DFT results

[MACE-MPA-0 (machine-learned potential)] SnCr3O8 (space group C2/m, No. 12): atomic volume = 11 Å^3/atom
[PET-OMAD-S (machine-learned potential)] GaInNAs (space group P3m1, No. 156), -1.2% uniaxial strain along [0001]: atomic volume = 19 Å^3/atom
[DFT (PBEsol)] GaInSe2 (space group I222, No. 23), +1% uniaxial strain along [010]: atomic volume = 25 Å^3/atom
[DFT (PBEsol)] Co11Rh (space group Pmm2, No. 25), +4.5% biaxial strain in the (100) plane: atomic volume = 11 Å^3/atom
[PET-OMat-S (machine-learned potential)] Bi2Sn2Ni3 (space group C2/m, No. 12), -2% biaxial strain in the (010) plane: atomic volume = 19 Å^3/atom
[r2SCAN meta-GGA] TiGeSi2O8 (space group Imm2, No. 44): atomic volume = 9 Å^3/atom
[r2SCAN meta-GGA] Pb4Te3Se (space group R3m): atomic volume = 34 Å^3/atom
[DFT-LDA] full-Heusler AlFe2V: atomic volume = 11 Å^3/atom